Calculations on Y$_4$Ta$_2$Ga$_3$C$_3$ in C2/c, No. 15 with r2SCAN meta-GGA yield a DOS at E$_F$ with SOC of 0.28 per eV per atom.
With r2SCAN+rVV10, we obtain for C$_{20}$H$_{18}$Cr in P2$_1$/c, No. 14 an average Bader charge of Cr of 1.21 e, an average Bader charge of C of -0.10 e and an average Bader charge of H of 0.05 e.
With r2SCAN meta-GGA, we obtain for Ti$_4$V$_2$C$_3$As$_3$ in C2/c, No. 15 an average Bader charge of Ti of 1.59 e, an average Bader charge of V of 1.36 e, an average Bader charge of C of -1.92 e and an average Bader charge of As of -1.11 e.
With r2SCAN meta-GGA, we obtain for FeRh$_5$Zn$_2$B$_2$ in P4/mbm, No. 127 a mean Bader basin volume V$_{Bader}$ of Fe of 10.2 Å³, a mean Bader basin volume V$_{Bader}$ of Rh of 15.5 Å³, a mean Bader basin volume V$_{Bader}$ of Zn of 11.1 Å³ and a mean Bader basin volume V$_{Bader}$ of B of 6.5 Å³.
With r2SCAN+rVV10, we obtain for KNa2AsS4 in I-42m an average volume per atom of 25.3 Å³ per atom.
With r2SCAN+rVV10, we obtain for C$_{20}$H$_{12}$ClO$_2$PS in P-1, No. 2 a minimum C–H interatomic distance of 1.08 angstrom, a minimum C–O interatomic distance of 1.36 angstrom, a C–C nearest-neighbor distance of 1.37 angstrom, a minimum P–O interatomic distance of 1.65 angstrom, a minimum C–S interatomic distance of 1.77 angstrom and a minimum P–Cl interatomic distance of 2.14 angstrom.
Calculations on CaPd$_6$Zn$_5$ in Cmmm, No. 65 with r2SCAN meta-GGA yield a mean Bader basin volume V$_{Bader}$ of Ca of 11.2 Å³, a mean Bader basin volume V$_{Bader}$ of Pd of 18.0 Å³ and a mean Bader basin volume V$_{Bader}$ of Zn of 12.1 Å³.
Calculations on CuMg$_2$WO$_6$ in P2$_1$/c, No. 14 with r2SCAN+U yield a n(Cu 3d) per atom summed over filled states of 9.2, a centroid of the occupied Cu 3d PDOS (E$_{VBM}$ = 0) of -3.30 eV, a n(W 5d) per atom summed over filled states of 2.9, a centroid of the occupied W 5d PDOS (E$_{VBM}$ = 0) of -4.53 eV, a n(O 2p) per atom summed over filled states of 5.1 and a centroid of the occupied O 2p PDOS (E$_{VBM}$ = 0) of -2.60 eV.
Calculations on Au$_2$ZnSn in Pmmn, No. 59 with r2SCAN meta-GGA yield a CIELAB lightness L* of 85, a CIE 1976 a* coordinate of -2, a CIE b* of -4 and a metric chroma C*$_{ab}$ of 5.
Calculations on Pt6Cu5Ga in Immm with r2SCAN meta-GGA yield a density of states at the Fermi level of 0.41 per eV per atom.
With r2SCAN meta-GGA, we obtain for Pt$_2$Ga in Pnma, No. 62 an intraband plasma frequency of 4.09 eV, a root mean square (RMS) electron velocity on the Fermi surface of 5.03 ×10⁵ m/s, a product of resistivity and mean free path of 16.3 ×10⁻¹⁶ Ω m², a smallest intraband plasma frequency of 3.02 eV, a highest plasma frequency ω$_p$ in any direction of 4.80 eV and a best-axis ρλ of 13.5 ×10⁻¹⁶ Ω m².
With r2SCAN meta-GGA, we obtain for SrRh$_2$P$_4$ in I4/mmm, No. 139 an absorption cross section per unit volume of a small sphere in water from 400 to 700 nm of 19 μm²/μm³ and an absorption cross section per unit volume of a small sphere in water from 700 to 1350 nm of 9.9 μm²/μm³.
With r2SCAN meta-GGA, we obtain for Mg$_2$PdSn in Pmmn, No. 59 an enthalpy of formation of -0.41 eV/atom.
With r2SCAN meta-GGA, we obtain for Cu2MnInSe4 in I-42m a d ln μ/d ln V of the magnetic moment μ of 0.50 and a B of 61.2 GPa.
Calculations on La4RhGa3 in Pmm2 with r2SCAN meta-GGA yield a Rh-site V$_{zz}$ of -9.29 ×10²¹ V/m² and a Rh quadrupolar asymmetry parameter η$_Q$ of 0.58.
Calculations on CuNi3Pd2Te8 in R3m with r2SCAN meta-GGA yield a mean Bader basin volume V$_{Bader}$ of Cu of 17.2 Å³, a mean Bader basin volume V$_{Bader}$ of Ni of 12.5 Å³, a mean Bader basin volume V$_{Bader}$ of Pd of 21.0 Å³ and a mean Bader basin volume V$_{Bader}$ of Te of 28.9 Å³.